Calculations on Nb14WGe in Cmmm with DFT (r2SCAN) yield a lightness (L*) of 81, a CIELAB a* of 0.00, a b* (CIELAB color) of 4 and a chroma in the CIE L*a*b* colour space of 4.
With DFT (r2SCAN), we obtain for Ga₂ZnMgLa in I4̄m2, tetragonal a lightness (L*) of 78, a CIELAB a* of 2, a b* (CIELAB color) of -1 and a chroma in the CIE L*a*b* colour space of 2.
With r2SCAN+rVV10, we obtain for AlPtCa₂ in R3m, rhombohedral a lightness (L*) of 80, a CIELAB a* of 6, a b* (CIELAB color) of 4 and a chroma in the CIE L*a*b* colour space of 7.
Calculations on Cu₃Pt₄Mg in Pmma, orthorhombic with DFT (r2SCAN) yield a lightness (L*) of 82, a CIELAB a* of 1, a b* (CIELAB color) of 2 and a chroma in the CIE L*a*b* colour space of 3.
Calculations on V₂B in I4/mcm, tetragonal with DFT (r2SCAN) yield a lightness (L*) of 80, a CIELAB a* of 1, a b* (CIELAB color) of 1 and a chroma in the CIE L*a*b* colour space of 2.
Calculations on Mg5Zn3 in C2/m with DFT (r2SCAN) yield a lightness (L*) of 95, a CIELAB a* of 0.00, a b* (CIELAB color) of 0.00 and a chroma in the CIE L*a*b* colour space of 0.00.
With DFT (r2SCAN), we obtain for Ba3LaAl8 in R3m a lightness (L*) of 81, a CIELAB a* of 0.00, a b* (CIELAB color) of -1 and a chroma in the CIE L*a*b* colour space of 1.
Calculations on AuSc₄C₂Sb in P6̄m2, hexagonal with DFT (r2SCAN) yield a lightness (L*) of 75, a CIELAB a* of -2, a b* (CIELAB color) of -2 and a chroma in the CIE L*a*b* colour space of 3.